Computed values

1. ordered Hf₀.₅Ti₀.₅In₀.₅Al₀.₂₅Ga₀.₂₅ [No. 25], (1+1) SL: r2SCAN D_calc 8.698 g/cm^3, ⟨dNN⟩ 2.861 Å, lattice parameter a 2.969 Å, b-axis lattice constant 5.957 Å, unit-cell edge length c 8.410 Å, average distance from Al to its 12 nearest neighbors 2.892 Å
2. Ca₂Ag₃Ga [No. 166]: OFR2 density of states N(E) averaged over approximately EF ± 0.4 eV 0.492 states/eV per atom
3. LuScCu2Si2 [P-3m1], 1 + 1 superlattice: PBEsol heat of formation -0.68 eV atom⁻¹
4. ordered AlAs₀.₅P₀.₅ [No. 164], (2+2) SL: r2SCAN density of states N(E) averaged over approximately EF ± 0.4 eV 0.178 states/eV per atom